Computed values

Crystal & System & Method & Remark & Energy relative to the separated atoms at R = 0.25 Å [eV] & Energy relative to the separated atoms at R = 0.3 Å [eV] & Energy relative to the separated atoms at R = 0.35 Å [eV] & Energy relative to the separated atoms at R = 0.4 Å [eV] & Energy relative to the separated atoms at R = 0.45 Å [eV] & Energy relative to the separated atoms at R = 0.5 Å [eV] \\
\hline
free pair of neutral chromium and silver atoms & lowest-energy state found, with respect to the isolated atoms & scalar-relativistic r2SCAN & not checked against measurements & 11460.9 & 7394.0 & 4969.0 & 3466.6 & 2490.7 & 1839.6 \\